With DFT-HSE06, we obtain for Cd5S4Se [Cm] (uniaxial ε_[010] = +4.5%, ε_⊥ = 0) a calculated band gap E_g of 1.77 eV.
With optB88-vdW, we obtain for SnZr3STe7 [P3m1] (biaxially strained by -2.4% in the (0001) plane) a density of states N(E) averaged over approximately E_F ± 0.4 eV of 0.370 states/eV per atom.